First-principles data

In3GaAl2P6 (P3m1, #156) by TASK -> hole conductivity effective mass (directional harmonic mean) 0.381 mₑ
NaSrP (P4/nmm) by PBEsol -> hole conductivity effective mass (directional harmonic mean) 0.174 mₑ, Hill shear modulus 11.13 GPa, VRH-averaged elastic modulus E 29.25 GPa, elastic tensor component C11 62.46 GPa, elastic tensor component C12 1.69 GPa
K6OTe2 (Fm-3m, #225) by r²SCAN (remark: doubtful) -> hole conductivity effective mass (directional harmonic mean) 0.813 mₑ
KSnH (P2_1/m, #11) by vdW-DF-C09 -> hole conductivity effective mass (directional harmonic mean) 0.334 mₑ, Hill shear modulus 10.38 GPa, VRH-averaged elastic modulus E 26.01 GPa, polycrystalline Poisson's ratio ν (Hill average) 0.253, v_L (polycrystal) 3.071 km s⁻¹
Rb2AsPS4 (P1) by LDA (remark: doubtful) -> hole conductivity effective mass (directional harmonic mean) 1.607 mₑ
Ge3SSeTe (Cm) by PBEsol -> hole conductivity effective mass (directional harmonic mean) 0.089 mₑ, Hill shear modulus 31.83 GPa, VRH-averaged elastic modulus E 77.60 GPa, polycrystalline Poisson's ratio ν (Hill average) 0.219, v_L (polycrystal) 3.968 km s⁻¹
RbK4AgSb2 (R-3m) by PBEsol -> hole conductivity effective mass (directional harmonic mean) 0.788 mₑ, Hill shear modulus 6.21 GPa, VRH-averaged elastic modulus E 16.56 GPa, elastic tensor component C11 31.77 GPa, elastic tensor component C12 12.58 GPa
In3GaAl2As6 (P3m1) by TASK -> hole conductivity effective mass (directional harmonic mean) 0.234 mₑ
Sr2CrNbO6 (C2/m) by r²SCAN+rVV10 (remark: not the ground state; doubtful) -> hole conductivity effective mass (directional harmonic mean) 2.892 mₑ
Y2Sc2AlN5 (R-3m) by MGGAC -> hole conductivity effective mass (directional harmonic mean) 0.438 mₑ
Al3NbO7 (Cmcm, #63) by HSE06 (remark: doubtful) -> hole conductivity effective mass (directional harmonic mean) 2.081 mₑ
CuAgHgI4 (I-4, #82) by rVV10 -> hole conductivity effective mass (directional harmonic mean) 0.347 mₑ, ΔE_mix vs. I-42m Ag2HgI4 and I-42m Cu2HgI4 -2.553 meV per atom
La2PtO2 (I4/mmm, #139) by WC -> hole conductivity effective mass (directional harmonic mean) 0.356 mₑ
Ba3Lu2S6 (I4/mmm, #139) by LDA -> hole conductivity effective mass (directional harmonic mean) 0.649 mₑ
ZnAlSbTe (R3m) by WC -> hole conductivity effective mass (directional harmonic mean) 0.177 mₑ
Ag2Al2Se3Te (C2, #5) by r²SCAN -> hole conductivity effective mass (directional harmonic mean) 0.424 mₑ, ω_max(Γ) of the simulation cell 353.5 1/cm
MgZnCdSnSe4 (I-4, #82) by r²SCAN -> hole conductivity effective mass (directional harmonic mean) 1.061 mₑ
BaSc2Te4 (Cccm, #66) by WC -> hole conductivity effective mass (directional harmonic mean) 1.056 mₑ
BaZrN2O8 (P-3m1) by mBJ (remark: doubtful) -> hole conductivity effective mass (directional harmonic mean) 3.140 mₑ
Zn2SiO4 (I-42m, #121) by r²SCAN -> hole conductivity effective mass (directional harmonic mean) 1.768 mₑ
ScZn2SbS5O (P1, #1) by r²SCAN+rVV10 (remark: doubtful) -> hole conductivity effective mass (directional harmonic mean) 1.051 mₑ
PbBi2S4 (R-3m, #166) by r²SCAN+rVV10 -> hole conductivity effective mass (directional harmonic mean) 0.691 mₑ
CdGeTeO6 (P312, #149) by PBEsol (remark: doubtful) -> hole conductivity effective mass (directional harmonic mean) 1.206 mₑ
Al2Hf2O7 (C2/m, #12) by PBEsol -> hole conductivity effective mass (directional harmonic mean) 1.651 mₑ